{"compound": "YFeSi2", "space_group": "P2_1/m", "method": "r²SCAN", "incompressibility [GPa]": 103}
{"compound": "Bi2ZnF12", "space_group": "P-1", "method": "r²SCAN+rVV10", "incompressibility [GPa]": 29}
{"compound": "ScHf4Co5", "space_group": "P4/mmm", "method": "r²SCAN", "incompressibility [GPa]": 141}
{"compound": "hexagonal LuMnO3", "space_group": "P6_3cm", "method": "r²SCAN+U", "incompressibility [GPa]": 175}
{"compound": "Sr4Ta3VO12", "space_group": "Im-3m", "method": "r²SCAN+U", "incompressibility [GPa]": 173}
{"compound": "Ba6RhO", "space_group": "P-31m", "method": "r²SCAN+rVV10", "incompressibility [GPa]": 12}
{"compound": "MgTaV2O6", "space_group": "P1", "method": "r²SCAN+U", "incompressibility [GPa]": 177}
{"compound": "Ta3Nb3Rh2", "space_group": "Pmm2", "method": "r²SCAN", "incompressibility [GPa]": 226}